We ran PBEsol on Co2OS [P-6m2] (at 2.5 GPa) and found that its dilatation ΔV/V is -1.148 %.
When SbBP2 [No. 156] (pressurized to 1.5 GPa) is calculated with rev-vdW-DF2, the dilatation ΔV/V is -5.024 %.
We ran r²SCAN+D3(BJ) on W2MoReS8 [P-6m2] (at 2 GPa) and found that its dilatation ΔV/V is -3.716 %.
When Ge3SiC2 [P3m1] (at 2 GPa) is calculated with r²SCAN+rVV10, the dilatation ΔV/V is -2.751 %.
We ran PBEsol on multilayer Ti3C2 MXene (pressurized to 8 GPa) and found that its dilatation ΔV/V is -4.720 %.
When Cd6S3Se2Te [No. 123] (pressurized to 6 GPa) is calculated with PBE, the dilatation ΔV/V is -7.672 %.
When La3Mn3Al2C2 [No. 115] (pressurized to 4 GPa) is calculated with PBEsol, the dilatation ΔV/V is -5.899 %.
We ran rev-vdW-DF2 on cobalt diiodide (CoI2) [No. 164] (pressurized to 2 GPa) and found that its dilatation ΔV/V is -6.108 %.
We ran PBEsol on PbSiS4 [No. 82] (pressurized to 1.5 GPa) and found that its dilatation ΔV/V is -8.061 %.
When KScNb2O6 [No. 123] (pressurized to 20 GPa) is calculated with PBE, the dilatation ΔV/V is -8.721 %.
When ordered LiTa0.5Nb0.5O3 [No. 146] (pressurized to 10 GPa) is calculated with PBE, the dilatation ΔV/V is -9.721 %.
When CoPt2NiSi2 [No. 160] (pressurized to 6 GPa) is calculated with r2SCAN, the dilatation ΔV/V is -2.871 %.